Calculated properties

compound, space group, case, theory, "phonon-limited resistivity at 300 K in r2SCAN, with any correction for spin-orbit coupling [μΩ cm]", "mean free path of electrons at 300 K in r2SCAN, with any correction for spin-orbit coupling [nm]"
Ni3CdGaGe, P-6m2, spin-orbit: if heavy, "phonons alone in r2SCAN, at 300 K", 13.35, 8.1